{"formula": "monoclinic IrCoGeSi", "sg": "P21, no. 4", "xc": "PET-MAD-S 1.6 (machine-learned potential)", "volume [Å³/atom]": 13}
{"formula": "wulfenite (PbMoO4)", "sg": "I41/a", "case": "(001) surface, 12.0 Å film", "xc": "DFT-PBE", "electron affinity [eV]": 4.4}
{"formula": "trigonal ordered Cd0.25Zn0.75S0.75Se0.25", "sg": "P3m1, no. 156", "case": "zinc-site aluminum (next to 4 S), under +3% of biaxial strain in the (0001) plane (on the ordered crystal's own axes), 1 in 12", "xc": "DFT-PBEsol", "lattice constant a [Å]": 4.026, "lattice constant c [Å]": 12.72, "mean distance from the doped site to its 4 nearest neighbours [Å]": 2.343, "change in volume per atom [%]": 0.528}
{"formula": "cubic Cs2ZrI6", "sg": "Fm-3m, no. 225", "case": "(111) face, 6.7 Å film", "xc": "DFT-PBEsol", "electron affinity [eV]": 3.8}
{"formula": "tetragonal ordered Sr0.5Ca0.5TiO3", "sg": "I-42m, no. 121", "case": "neutral vacancy on the oxygen sublattice (site 2 of 2), 40-atom cell", "xc": "DFT-PBE", "remark": "doubtful: the moment doesn't fit the electron count, so bands are partly filled on this k-mesh", "net spin moment of the cell [μB]": 0.529, "largest spin moment on one atom [μB]": 0.044}
{"formula": "orthorhombic ordered NiGe0.5Si0.5", "sg": "Pmm2, no. 25", "xc": "DFT-r2SCAN", "density of states within about 0.2 eV of the Fermi level [states/eV per atom]": 0.300, "mean Fermi velocity [10⁵ m/s]": 6.051}
{"formula": "rhombohedral K2PbP3", "sg": "R-3m, no. 166", "xc": "PET-OMat-S (machine-learned potential)", "formation energy [eV/atom]": 0.0}
{"formula": "orthorhombic ordered TlCl0.5I0.5", "sg": "Amm2, no. 38", "case": "freestanding sheet, 3 layers", "xc": "rev-vdW-DF2", "mean distance to the nearest neighbour [Å]": 3.138, "height between the outermost atoms [Å]": 15.86, "mean spacing of the layers [Å]": 6.230}
{"formula": "tetragonal BaCdSbF", "sg": "P4/nmm, no. 129", "case": "(100) face, 4.6 Å film", "xc": "DFT-PBE", "ionization potential [eV]": 3.7}
{"formula": "Hf3Ge2", "sg": "P4/mbm", "xc": "DFT (LDA)", "density of states within about 0.4 eV of the Fermi level [states/eV per atom]": 0.646}
{"formula": "Ge4Si", "sg": "C2/m", "case": "(001) surface, 8.5 Å film, hydrogen-capped", "xc": "HSE06@PBE", "electron affinity [eV]": 3.2}
{"formula": "orthorhombic Lu2SO2", "sg": "Ima2, no. 46", "xc": "PBEsol+D3", "remark": "doubtful: the result may have an error that comes from the set-up or the analysis", "electron effective mass [m_e]": 0.87}
{"formula": "NbSiC2", "case": "thin (11-20)-oriented layer, about 8 Å thick, with W for the outermost Nb", "xc": "DFT-PBEsol", "density of states at the Fermi level [states/eV per atom]": 0.365}
{"formula": "Ni4MnCu3", "sg": "I4/mmm", "case": "Pd substituting for Cu (next to 4 Cu and 8 Ni), 16.7% Pd", "xc": "PW91", "remark": "doubtful", "density of states within about 0.4 eV of the Fermi level [states/eV per atom]": 0.932, "spin polarisation near the Fermi level [%]": -25.22}
{"formula": "tetragonal Th4O4Se3S", "sg": "I4mm, no. 107", "xc": "r2SCAN+D3(BJ)", "remark": "doubtful: it includes the strain energy of another functional's geometry", "formation energy [eV/atom]": -3.3}
{"formula": "TaNbCN", "sg": "P3m1", "xc": "DFT (LDA)", "remark": "doubtful: it includes the strain energy of another functional's geometry", "formation energy [eV/atom]": -0.9}